Calculated properties

Task: estimate the r²SCAN result for CrMn2Pt in P4/mmm.
Answer: site moments (Cr) -3.37 μB, site moments (Mn) 3.73 μB and site moments (Pt) 0.16 μB